First-principles data

According to HSE06 hybrid DFT, Sb on Mg's site in MgAl2O4 spinel (Fd-3m) (remark: the host's gap may be too narrow) has an acceptor ionization energy (-1/0) of 6.14 eV and a trap depth E_c − E_t (-1/0) of 1.04 eV.
According to HSE06 ΔSCF on r2SCAN geometries, a Zn atom (neighbours O at 1.93, 1.93 and 2.06 Å; H at 1.74 Å; nearest metal Zn at 2.76 Å; 1.74 Å from the defect) at interstitial H (charge -1; as H on metal; nearest metals Zn at 1.7 Å, Zn at 1.8 Å, Zn at 2.3 Å, Zn at 2.4 Å and Zn at 2.7 Å) in gallium zinc oxide (amorphous, 1 Ga per 1 Zn) (remark: not checked against measurements; a learned potential made the glass; usually not the lowest form at this charge; includes a lasting rearrangement of the glass; without the cell's charged background, about 0.2 eV higher per unit of positive charge) has a zinc 2p core-level binding energy minus its mean value in the film without defects of 0.03 eV.
According to r2SCAN on HSE06 geometries, an O vacancy (VO) in rutile (TiO2) (charge 0, spin 1, about C1 symmetry, nucleus: Ti with 6 O at 1.98 to 2.05 Å, 7.52 Å from the atom with the most spin) has a ∫(ρ↑ − ρ↓) dV over the atom's Voronoi cell of 0.498 electrons.
At the PBEsol ΔSCF on r2SCAN geometries level, F on O's site next to Y on Ge's site in alpha-quartz GeO2 (P3121) (charge -2, atom: O with 1 Ge at 1.70 Å and 1 Y at 2.12 Å, 2.1 Å from the defect) (remark: such values missed their lab check) shows an O 1s core-level shift (CLS) referenced to the ideal bulk crystal of -2.66 eV.
According to PBEsol ΔSCF on HSE06 geometries, an N atom (bonded to 1 H at 1.01 Å and 2 Si at 1.69 to 1.73 Å; 3.2 Å from the defect's centre; 5.0 Å into the amorphous Si3N4 from the other interface) at an N vacancy (charge 0; spin moment 1 μB; 4.2 Å into the amorphous Si3N4 from the interface) in a stack of Si3N4 layer on the (111) surface of silicon (remark: atoms' shifts narrowly missed their lab check; one small model of the interface; the mean of any spin-split line; atoms move off their sites) has a ΔE_B(N 1s) relative to the same atom in the defect-free system of -1.89 eV.
At the optB86b-vdW on r2SCAN geometries level, dissolved Ti in IrSi (Pnma) (rich limits set by the pure elements or spontaneous vacancies, ignoring other compounds) (remark: not checked against measurements) shows an activation energy for interstitial diffusion at equilibrium under Ir-rich conditions, referenced to the most stable site of 3.07 eV and an activation energy for interstitial diffusion at equilibrium under Si-rich conditions, referenced to the most stable site of 3.55 eV.
At the LAK ΔSCF on r2SCAN geometries level, an In atom (with a share of the trapped electrons; neighbours O at 2.09, 2.16 and 2.17 Å; nearest metal In at 2.82 Å; 1.73 Å from the defect) at an O vacancy holding one H (charge -1; as H on metal; the missing O was bonded to 2 In and 2 Zn; nearest metals In at 1.7 Å, In at 2.1 Å, Zn at 2.3 Å, Zn at 2.3 Å and In at 3.2 Å) in amorphous oxide with a metal composition of In:Ga:Zn = 4:2:3 (remark: not checked against measurements; a learned potential made the glass; metals trap two of the electrons, and in HSE06 such forms are almost never as stable as charge +1; without the cell's charged background, about 0.2 eV higher per unit of positive charge) shows an indium 3d core-level binding energy minus its mean value in the film without defects of -0.29 eV.
At the HSE06-D3(BJ) on r2SCAN+rVV10 geometries level, AbA-BcB-AbA-BcB-CaC-AbA-stacked 6L WS2 (stacking listed bottom to top, anions in uppercase) (remark: not checked against measurements) shows an electrostatic potential jump from the vacuum below to the vacuum above of -146.1 mV and a P_2D (out of plane, positive upward) of -1.294 pC/m.
At the r2SCAN on HSE06 geometries level, a complex of a Ga dopant on an Al site and a Ge dopant on an Al site (GaAl–GeAl) in alpha-Al2O3 (charge 0, spin 1/2, about C3 symmetry, nucleus: O with 2 Al at 1.84 to 1.85 Å, 1 Ga at 2.05 Å and 1 Ge at 2.12 Å, 2.12 Å from the atom with the most spin, mean of 3 alike) (remark: this charge is never the stable one; in a test radical the isotropic part was over 25% off the all-electron value) shows a ¹⁷O isotropic hyperfine coupling constant of -60.4 MHz and a ¹⁷O dipolar hyperfine coupling T (A∥ = a_iso + 2T) of -10.4 MHz.
At the r2SCAN meta-GGA level, a complex of Si on the C site and an O interstitial (Si_{C}–O_{i}) in 4H-SiC (C_h site, net magnetic moment 1 μB when the charge is -1 and 0 μB when it is -2) (remark: one charge is never the lowest (negative U); such values missed their lab check) shows an emission bandwidth at 0 K for hole capture by a center of charge -2 of 0.39 eV.
At the r2SCAN with semicore states level, an O atom (bonded to 4 In at 2.13 to 2.28 Å) (the higher in coupling of 2 such) in amorphous In2O3 (defect-free, quenched sample 7) (remark: such values missed their lab check; a learned potential made the glass) shows an oxygen-17 quadrupolar coupling C_Q of 1.32 MHz.
According to HSE06 hybrid DFT, a complex of a C dopant on an O site and a La dopant on a Hf site (CO–LaHf) in baddeleyite-type HfO2 (O sublattice position coordinated by 4 Hf atoms, mean separation 2.20 Å, total spin magnetization 0 μB (charge state -1), 1 μB (charge state -2), metastable state of the -2 defect) (remark: a lower electronic state was found; from an extrapolated curve; such values missed their lab check) has a structural relaxation energy of the q = -2 state from the atomic positions of the q = -1 state of 2.66 eV and a Huang–Rhys factor S for relaxation in charge state -2 from the geometry of charge state -1 of 91.
According to HSE06 hybrid DFT, Be on Ga's site next to Fe on Ga's site in wurtzite GaN (P63mc) (charge -1, spin 5/2, about C1 symmetry, nucleus: Ga with 4 N at 1.94 to 1.96 Å, 3.24 Å from the atom with the most spin) (remark: the isotropic part lacks core polarization) has a smallest-magnitude principal value of the ⁶⁹Ga hyperfine tensor of 5.34 MHz, a ⁶⁹Ga A-tensor eigenvalue of intermediate magnitude of 6.12 MHz and a largest-magnitude principal value of the ⁶⁹Ga hyperfine tensor of 8.32 MHz.
At the HSE06 hybrid DFT level, Li on Mg's site next to Ti on Mg's site in MgO (Fm-3m) (charge 0, spin 1/2, about Cs symmetry, nucleus: O with 5 Mg at 2.11 to 2.13 Å and 1 Ti at 2.13 Å, 2.13 Å from the atom with the most spin) shows a ¹⁷O A-tensor eigenvalue of smallest magnitude of 4.24 MHz, a ¹⁷O A-tensor eigenvalue of intermediate magnitude of 4.52 MHz, a largest-magnitude principal value of the ¹⁷O hyperfine tensor of -5.97 MHz and a core contribution to the ¹⁷O Fermi contact term of 1.58 MHz.
At the HSE06 hybrid DFT level, a Mo interstitial (Mo_{i}) in orthorhombic Si2CN4 (Aea2) (remark: a lower state may be missing; the carriers may be the host's own; a charge may not be stable; this method missed its lab check) shows a lowest stable charge state q of -4 e.
According to r2SCAN+rVV10, a slab of hexagonal wurtzite ZnO(0001) in contact on both sides with the W-terminated surface of short-circuited WN(0001) electrodes (8 cation planes thick, NiAs-type WN strained to fit the film, single domain) (remark: the same calculation in HSE06 missed its lab check; an interface reacted; carriers spilled into the film in r2SCAN+rVV10, so barriers and fields reflect a pinned band edge, not the interface) has an n-type Schottky barrier with polarisation pointing away from the interface of 0.22 eV, an E_C − E_F at the interface that the polarisation points towards of -1.34 eV, an E_F − E_V at the interface that the polarisation points away from of 0.98 eV and a hole Schottky barrier height with polarization pointing toward the interface of 2.53 eV.
At the RPBE//rev-vdW-DF2 level, the reaction CH2C* + O* → CHC* + OH* on the Ir(100) surface (remark: a stray imaginary mode, so a lower structure may lie near) shows a ΔE‡ from the separately adsorbed reactants of 1.12 eV.
At the optB86b-vdW on r2SCAN geometries level, vacancy-assisted Mo migration in orthorhombic TiSi (Pnma) (on the Ti site, paired with a V_Ti, axes b < c < a, rich limits from the pure elements or spontaneous vacancy formation, competing phases ignored) (remark: the same calculation in r2SCAN missed its lab check; diffusion in real samples may be far faster) shows a Ti-rich activation energy for diffusion via equilibrium vacancies of 6.75 eV and a Si-rich activation energy for diffusion via equilibrium vacancies of 5.20 eV.
According to ωB97M-V/SMD//B3LYP-D4, the aqueous cleavage of the In-O bond of In(OH)2(H2O)-OIn(OH)2(H2O) (a cluster model of In2O3) by H2SO4 (3 further explicit waters, etchant at 1 mol/L, its parts already together, a path on which the metal first binds the new group) (remark: this method missed its lab check; includes the metal's uptake of water; the metal may hold too few waters; forms with a further bridge, which can be much lower, were left out) has an INT electronic energy vs. separated reactants (non-water ligand added to metal, target bond unbroken) of -241.0 kJ/mol and a ΔE(TS2, In–O cleavage) relative to separated reactants of -189.7 kJ/mol.
According to harmonic transition-state theory on RPBE//rev-vdW-DF2, the reaction Ni(Me-amd)2* + O* → Ni(Me-amd)* + CH3NC(CH3)(O)NCH3* on Ni(111) (Me-amd: N,N'-dimethylacetamidinate) (remark: only an estimate, as no saddle converged) has a log₁₀(k_1/s⁻¹), forward step, per site with θ = 1 for each adsorbed reactant, T = 200 °C of -13.5, a log₁₀(k_1/s⁻¹), forward step, per site with θ = 1 for each adsorbed reactant, T = 300 °C of -8.8, a log₁₀(k_1/s⁻¹), forward step, per site with θ = 1 for each adsorbed reactant, T = 400 °C of -5.5 and a log10 of the reverse rate coefficient in s⁻¹ per surface site at 300 °C, for unit coverages of the reacting species of -3.7.
At the HISS level, a single H trapped at an O vacancy in amorphous In–Si–O with an In:Si cation ratio of 14:1 (site-averaged, Fermi level at the conduction band minimum (n-type limit), ½O2 and ½H2 references) (remark: a learned potential made the glass; not checked against measurements) shows an E^f (q = +1) of 3.26 eV.
At the ωB97M-V/SMD//B3LYP-D4 with no outer waters level, the aqueous conversion of [Zn(C7H4O3)(H2O)4] (octahedral, singlet, ligand bound by 1 carboxyl O and 1 phenolic O) to [Zn(C7H4O3)(H2O)3] (trigonal bipyramidal, singlet, ligand bound by 1 carboxyl O and 1 phenolic O) (balanced by liquid water; ligand, in any protonation state: salicylate) (remark: not checked against measurements) shows a Gibbs energy change under standard-state conditions at 25 °C of -1.1 kJ/mol.
At the PBEsol ΔSCF on HSE06 geometries level, an O atom (bonded to 2 Si at 1.59 to 1.61 Å with an angle of 138°; 4.2 Å from the defect's centre; 3.0 Å into the amorphous SiO2 from the interface at the Si face (0001) of 4H-SiC) at interstitial H (charge +1; 1.4 Å into the amorphous SiO2 from the interface at the Si face (0001) of 4H-SiC) in a stack of nitrided SiO2 on the polar faces of 4H-SiC (remark: atoms' shifts narrowly missed their lab check; one small model of the interface) shows a ΔE_B(O 1s) relative to the same atom in the defect-free system of 0.37 eV, an O 1s initial-state shift referenced to the same atom without the defect of 0.42 eV and an O 1s ΔBE, final-state part (with defect minus without, same atom) of -0.05 eV.
According to r2SCAN with HSE06 band edges, Ag on Zn's site in MgZnO2 (Pmc21) (an ordered alloy, in the growth that favours it most, with chemical potentials relative to the elements of 0 eV for Ag and -2.18 eV for Zn) (remark: the host itself is unstable; the chemical potentials are unsure; not checked against measurements) has a defect formation energy of the +1 charge state for E_F at the valence band edge of 1.13 eV, a defect formation energy of the 0 charge state for E_F at the valence band edge of 2.14 eV, a defect formation energy of the -1 charge state for E_F at the valence band edge of 4.12 eV and a defect formation energy E^f for a mid-gap Fermi level of 2.14 eV.